According to r2SCAN+rVV10, RuO4 adsorbed on a full inhibitor layer of (dimethylamino)dimethyl(octyl)silane (bound by SiMe2(nOct)(NMe2) → SiC12H28N* + ½ H2; 1.3 per nm²) on Cu (111), bare (1.48 nm² cell) has a closest O···Cu contact, O of the molecule to Cu of the surface of 1.97 Å, a Δz of the precursor's Ru from the undisturbed layer's top heavy atom, positive above it of -4.0 Å and a net Bader charge of the adsorbed molecule of -2.16 e.